r2SCAN+rVV10 predicts that HCl* on m-ZrO$_{2}$(001) fluorinated with 7.5 bridging F per nm² (coverage 0.93 per nm², reacted: split into Cl (on Zr) and H (on O), 1 Cl-H bond opened) has a shortest Cl-Zr bond length between adsorbate and surface of 2.46 Å and a shortest H-O bond length between adsorbate and surface of 0.97 Å.